Simulation summary

The (10-11) surface of Pt2Ag3 in R-3m (4.8 Å film) was studied in optB88-vdW (remark: doubtful: it includes the strain energy of another functional's geometry), where its surface energy equals 1.53 J/m2. A (11-20) slab of Ti3TaC2N2 in R-3m (6.1 Å thick) was studied in PBEsol, where its surface energy equals 3.40 J/m2. A (010) slab of Hf2Zr2NbN5 in Imm2 (9.0 Å thick) was studied in PBEsol, where its surface energy equals 1.60 J/m2. Within PBEsol, a (110) slab of Fe2NiGa inverse Heusler alloy (6.0 Å thick) is found to have a surface energy of 2.20 J/m2. Within N12, a (11-20) slab of ordered ZnS0.4Se0.2Te0.4 in R3m (8.1 Å thick) (remark: doubtful: it includes the strain energy of another functional's geometry) is found to have a surface energy of 0.14 J/m2. Within r2SCAN+D3(BJ)-ATM, a (101) slab of BaSr2Sc2O6 in I4/mmm (4.0 Å thick) is found to have a surface energy of 0.90 J/m2. Within HSEsol, a (001) slab of ScPd in Cmcm (8.9 Å thick) (remark: doubtful: it includes the strain energy of another functional's geometry) is found to have a surface energy of 1.59 J/m2. A (110) slab of Ag2In3 in C2/m (9.0 Å thick) was studied in r²SCAN, where its surface energy equals 0.48 J/m2. A (11-20) slab of Hf2TaC2N in P3m1 (4.8 Å thick) was studied in MACE-MPA-0 (machine-learned potential), where its surface energy equals 2.92 J/m2. The (100) surface of MgMnSi in P4/nmm (9.5 Å film) was studied in MACE-MPA-0 (machine-learned potential), where its surface energy equals 1.27 J/m2. A (101) slab of CrN in I4/m (8.5 Å thick) was studied in PBEsol, where its surface energy equals 1.71 J/m2. A (100) slab of Ca2Pd2Ag in Immm (8.9 Å thick) was studied in MACE-MPA-0 (machine-learned potential), where its surface energy equals 0.82 J/m2. The (10-10) surface of Y3PtPd2Sn3 in P-62m (6.4 Å film) was studied in r²SCAN, where its surface energy equals 1.34 J/m2. A (010) slab of Cd2HgTe3 in Imm2 (20.7 Å thick) was studied in PBEsol, where its surface energy equals 0.27 J/m2. The (110) surface of FeZn in P4/mmm (7.1 Å film) was studied in PBEsol, where its surface energy equals 1.91 J/m2. A (110) slab of ordered Rb0.8K0.2I in I4/mmm (14.5 Å thick) was studied in N12 (remark: doubtful: it includes the strain energy of another functional's geometry), where its surface energy equals 0.04 J/m2.